First-principles data

Formula & Case & Functional & Remark & Doping-induced change in the vacuum level difference (positive polar surface minus negative polar surface) [eV] \\
\hline
vacuum-separated Hf$_{0.5}$Zr$_{0.5}$O$_{2}$ (111) slab containing 6 cation planes and constructed from the non-centrosymmetric orthorhombic structure (space group Pca2_1) & polar axis c, Hf and Zr in alternate planes, with 1 × (OH⁻ added on the positive face and H⁺ added on the negative face), doped with 2 La for Hf and 1 O vacancy per 45 Å² cell, dopants in the outermost cation layer at the polarization's negative face & r²SCAN+rVV10 & not checked against measurements; sensitive to the arrangement of H & 0.60 \\